tetragonal RbMoO₅PCl (P4/nmm) | r²SCAN+U | E_form: -2.26 eV/atom
cubic Tl₃HgRh (Pm3̄m) | r²SCAN+rVV10 | E_form: -0.01 eV/atom
Ba2ScAs2 (Ibam) | DFT (PBEsol) | E_form: -1.12 eV/atom
rhombohedral MnTb₇I₁₂ (R3̄) | r2SCAN meta-GGA | E_form: -1.36 eV/atom